TlGaSeTe [R3m], sheet, 4 layers by PET-MAD-S 1.6+D3(BJ) (machine-learned potential) => cleavage energy 0.33 J/m²
rhombohedral SnBiSbTe₄ [R3m], isolated sheet, 1L by LDA => cleavage energy 0.31 J/m²
In5GaTe3Se3 [Cm], sheet, 1 layer by PBE+D3(BJ) => cleavage energy 0.30 J/m²
trigonal ordered GaSe₀.₅S₀.₅ [P3̄m1], isolated sheet, 4 layers thick by LDA => cleavage energy 0.14 J/m²